Calculated properties

With transition-state theory on r²SCAN+rVV10 (no better than guessing on published processes), we obtain for the initial uptake of tetrakis(dimethylamido)zirconium with no inhibitor on Ru(0001) covered by a disordered RuO₂ film with 3.8 OH per nm², modelling ruthenium's native oxide, compared with amorphous SiO₂ at 4.1 OH per nm² (gas-phase precursor at a pressure of 10 Pa) (remark: this method missed its lab check on sticking probabilities; first steps on ideal surfaces, not a film's selectivity; one patch of a glass that a learned potential made; the slab has a lower form; this approach missed its lab check on selectivity; uptake on SiO2 may be too high; uptake on oxidised Ru may be too high) a log10 of the uptake rate on oxidised Ru over that on SiO2 (150 °C) of 0.0, a log10 of the uptake rate on oxidised Ru over that on SiO2 (250 °C) of 0.0 and a log10 of the uptake rate on oxidised Ru over that on SiO2 (350 °C) of 0.0.